We ran r²SCAN on a (112̄0) slab of NiPd (approximately 8 Å thick) and found that its N(E) within ~0.2 eV of E_F is 0.873 states/eV per atom, its electron spin polarization in an energy window around E_F is -57.09 % and its highest spin moment of any atom is 1.136 μ_B. We ran r2SCAN+SOC on the InTi(110) surface (Pmma) (t_film = 10.2 Å) and found that its N(E) within ~0.2 eV of E_F is 0.919 states/eV per atom.